Calculated properties

- Ru (P63/mmc), adsorbed atomic O on the (0001) surface, O adsorbed in an hcp hollow at the close-packed B-type step ({111}-like microfacet) and coordinated to 2 terrace and 1 step-bottom Ru, one adsorbate per 8.1 Å of step, unreconstructed stepped (01-19) surface, alternating A- and B-type steps, average terrace width 10.5 Å: PBEsol vertical distance above the unrelaxed step edge -0.94 Å, lateral position relative to the bulk-terminated step edge (lower-terrace side positive) 2.45 Å, d_min(O-Ru) 1.98 Å
- Cu (Fm-3m), adsorbed atomic N on the (111) surface, unreconstructed, with the A step (close-packed, with a square microfacet), on the vicinal (557) surface with terraces 12.4 Å wide, one N per 7.6 Å of step, with N at the step, bonded to 2 Cu of the step's edge and 2 Cu of the step's foot: PBEsol vertical distance above the unrelaxed step edge -0.67 Å, lateral position relative to the bulk-terminated step edge (lower-terrace side positive) 1.03 Å, d_min(N-Cu) 1.87 Å
- Mo (Im-3m), adsorbed atomic F on the (110) surface, step-bound F with F–Mo bonds to 2 terrace and 1 step-base atoms, F–F spacing 8.1 Å along the step, steps running along [1-11] between 11.5 Å terraces on non-reconstructed vicinal (5 4 -1): PBEsol vertical distance above the unrelaxed step edge -0.73 Å, lateral position relative to the bulk-terminated step edge (lower-terrace side positive) 3.27 Å, d_min(F-Mo) 2.10 Å